| crystal | system | method | product-state length of the new Cl-Si bond [angstrom] |
|---|---|---|---|
| F-covered α-cristobalite SiO2(101), 4.9 F per nm² | ligand transfer F* + HfCl4 → Cl* + HfFCl3, which hands Cl to a top Si atom (originally bonded to 3 O and 1 F), surface area of 1.63 nm² per cell | r²SCAN+rVV10 | 2.01 |